First-principles data

- a-HfO2 (6.7 OH/nm²), (cyclopentadienyl)trimethoxohafnium adsorbed on a full inhibitor layer of butanethiol (bound by BuSH + OH* → C4H9S* + H2O; 3.3 per nm²), 1.19 nm² surface unit cell: rev-vdW-DF2//r²SCAN+rVV10 (remark: not checked against measurements; one patch of a glass that a learned potential made) molecular adsorption energy (negative if bound) -0.64 eV
- TiN (100), bare, tricarbonyl(trimethylenemethane)ruthenium adsorbed on a full inhibitor layer of butanoic acid (bound by nPrCOOH → C4H7O2* + ½ H2; 5.6 per nm²), less one molecule per cell,, 1.78 nm² surface unit cell: r²SCAN+rVV10 (remark: not checked against measurements; its electronic state is in doubt) molecular adsorption energy (negative if bound) -0.39 eV